The (11-20) surface of PbSnSeTe [R3m] (8.8 Å film) was studied in HSE06@PBE, where its conduction band minimum below the vacuum level equals 3.52 eV.
Within r²SCAN+SOC, Na2ZnHgAs2 [P-4m2] (remark: doubtful: it includes the strain energy of another functional's geometry) is found to have an enthalpy of mixing ΔH_mix from the P4/nmm end members NaZnAs and NaHgAs of 28.86 meV atom⁻¹.